Simulation summary

We ran optB86b-vdW on neutral lithium in an interstitial position (Li_i) in In2Ga5Sb7 (P1) (28-atom simulation cell, with respect to the elemental phases) (remark: doubtful: it includes the strain energy of another functional's geometry) and found that its energy of formation is -0.26 eV.
We ran r2SCAN meta-GGA on a neutral vacancy on the selenium sublattice (V_Se) in Fr4TiSe4 (I-42m) (36-atom simulation cell, with respect to the elemental phases) and found that its energy of formation is 3.96 eV.
We ran r2SCAN meta-GGA on a neutral Au-on-Zn antisite (site 1 of 3) in La2AuZn4Al3 (P-4m2) (30-atom cell, from the pure elements) and found that its energy of formation is -0.73 eV.
We ran PET-OMat-S+D3(BJ) (machine-learned potential) on a neutral vacancy on the potassium sublattice (V_K) in K2HgSnSe4 (I-42m) (32-atom simulation cell, with respect to the elemental phases) and found that its energy of formation is 2.93 eV.
We ran PET-OMat-S (machine-learned potential) on a neutral vacancy on the copper sublattice (V_Cu) in Ba4IrCuZn2 (P-6m2) (32-atom simulation cell, with respect to the elemental phases) and found that its energy of formation is 0.35 eV.
When neutral interstitial lead (Pb_i) in Pt5PbSi (P4/mmm) (28-atom simulation cell, with respect to the elemental phases) is calculated with TM (remark: doubtful: it includes the strain energy of another functional's geometry), the energy of formation is 3.47 eV.
When neutral interstitial barium (Ba_i) in Ba2Pd6SiP (R-3m) (30-atom simulation cell, with respect to the elemental phases) is calculated with HSE06 hybrid DFT (remark: doubtful: it includes the strain energy of another functional's geometry), the energy of formation is 3.10 eV.
We ran HSE06 hybrid DFT on neutral silicon on the gallium site (Si_Ga) in Ta5GaSi2 (I4/mcm) (32-atom simulation cell, with respect to the elemental phases) (remark: doubtful: it includes the strain energy of another functional's geometry) and found that its energy of formation is -0.68 eV.
We ran TM on a neutral Ag vacancy in Pd5Ag4 (I4/mmm) (27-atom cell, Ag-rich) (remark: doubtful: it includes the strain energy of another functional's geometry) and found that its energy of formation is 1.88 eV.
We ran r2SCAN meta-GGA on a neutral vacancy on the niobium sublattice (V_Nb) in Zr2NbAu (P4/mmm) (32-atom simulation cell, with respect to the elemental phases) and found that its energy of formation is 1.69 eV.
When a neutral vacancy on the aluminum sublattice (V_Al) (site 3 of 5) in Ga3Al5PAs7 (Pm) (32-atom simulation cell, with respect to the elemental phases) is calculated with SCAN+rVV10 (remark: doubtful: it includes the strain energy of another functional's geometry), the energy of formation is 4.57 eV.
We ran SCAN+rVV10 on a neutral Ge-on-Sn antisite (next to 1 Si and 3 Sn) in Sn3Ge7Si2 (P3m1) (36-atom cell, from the pure elements) (remark: doubtful: it includes the strain energy of another functional's geometry) and found that its energy of formation is -0.27 eV.
When a neutral vacancy on the oxygen sublattice (V_O) (next to 4 Sc) in YSc2O4 (Cmcm) (42-atom simulation cell, with respect to the elemental phases) is calculated with r2SCAN meta-GGA, the energy of formation is 6.67 eV.
We ran rVV10 on a neutral B vacancy in TiMoB4 (P6/mmm) (24-atom cell, from the pure elements) (remark: doubtful: it includes the strain energy of another functional's geometry) and found that its energy of formation is 0.53 eV.
We ran OFR2 on neutral interstitial germanium (Ge_i) in BaGa2Ge2 (Cmcm) (30-atom simulation cell, with respect to the elemental phases) (remark: doubtful: it includes the strain energy of another functional's geometry) and found that its energy of formation is 1.71 eV.
When neutral arsenic on the aluminum site (As_Al) (site 2 of 2) in In2Al3P2As3 (C2) (30-atom simulation cell, with respect to the elemental phases) is calculated with HSE06 hybrid DFT, the energy of formation is 2.88 eV.
When a neutral N-on-C antisite in Hf2Nb4CN5 (P3m1) (48-atom cell, from the pure elements) is calculated with BEEF-vdW (remark: doubtful: it includes the strain energy of another functional's geometry), the energy of formation is -1.40 eV.
We ran PET-OMat-S (machine-learned potential) on a neutral vacancy on the niobium sublattice (V_Nb) (next to 4 Mn and 10 Nb) in Nb5Mn (P4/mmm) (Nb-rich limit, 24-atom supercell) and found that its energy of formation is 3.34 eV.
When neutral chromium on the niobium site (Cr_Nb) in NbWCrN3 (Cm) (24-atom simulation cell, with respect to the elemental phases) is calculated with HSE06 hybrid DFT (remark: doubtful: it includes the strain energy of another functional's geometry), the energy of formation is 2.22 eV.
When a neutral vacancy on the copper sublattice (V_Cu) (site 2 of 3) in CaAg2Cu9 (C2/m) (36-atom simulation cell, with respect to the elemental phases) is calculated with PET-MAD-S 1.6 (machine-learned potential), the energy of formation is 0.72 eV.
When a neutral vacancy on the selenium sublattice (V_Se) (site 1 of 9) in Hf3Ti2Se9Te (P3m1) (45-atom simulation cell, with respect to the elemental phases) is calculated with r2SCAN meta-GGA (remark: doubtful: it includes the strain energy of another functional's geometry), the energy of formation is 3.93 eV.
We ran r2SCAN meta-GGA on a neutral Y vacancy in Y6In2CO (Fm-3m) (30-atom cell, from the pure elements) and found that its energy of formation is 2.08 eV.
We ran DFT-LDA on neutral interstitial sulfur (S_i) in LaAuS2 (Pc) (32-atom simulation cell, with respect to the elemental phases) (remark: doubtful: it includes the strain energy of another functional's geometry) and found that its energy of formation is -0.60 eV.
We ran r2SCAN meta-GGA on neutral copper on the nickel site (Cu_Ni) in CuCoNiS4 (Imma) (28-atom simulation cell, with respect to the elemental phases) and found that its energy of formation is 1.35 eV.
We ran DFT (PBEsol) on a neutral Sc vacancy in MgScNi (P4/mmm) (24-atom cell, from the pure elements) (remark: doubtful) and found that its energy of formation is 2.46 eV.
We ran OFR2 on neutral interstitial zirconium (Zr_i) in ZrTiCSe (P-6m2) (32-atom simulation cell, with respect to the elemental phases) (remark: doubtful: it includes the strain energy of another functional's geometry) and found that its energy of formation is 7.91 eV.
When a neutral vacancy on the zirconium sublattice (V_Zr) in ZrPd6Zn (P4/mmm) (32-atom simulation cell, with respect to the elemental phases) is calculated with optPBE-vdW (remark: doubtful: it includes the strain energy of another functional's geometry), the energy of formation is 4.65 eV.
We ran DFT (PBEsol) on a neutral vacancy on the platinum sublattice (V_Pt) in Pt2Pd8Sn (P-1) (33-atom simulation cell, with respect to the elemental phases) and found that its energy of formation is 1.61 eV.
When a neutral Sb vacancy in Sc6IrSb2 (P31m) (27-atom cell, from the pure elements) is calculated with MACE-MPA-0 (machine-learned potential), the energy of formation is 3.33 eV.
When a neutral vacancy on the cesium sublattice (V_Cs) in Cs2K2HgAs2 (R-3m) (28-atom simulation cell, with respect to the elemental phases) is calculated with vdW-DF-cx (remark: doubtful: it includes the strain energy of another functional's geometry), the energy of formation is 1.98 eV.
When a neutral Te vacancy (site 1 of 7) in Hg2Zn5Te7 (R3m) (42-atom cell, from the pure elements) is calculated with HSE06 hybrid DFT (remark: doubtful: it includes the strain energy of another functional's geometry), the energy of formation is 2.13 eV.
When a neutral H interstitial in Ga6NAs4Sb (Cm) (36-atom cell, from the pure elements) is calculated with r2SCAN meta-GGA, the energy of formation is -0.46 eV.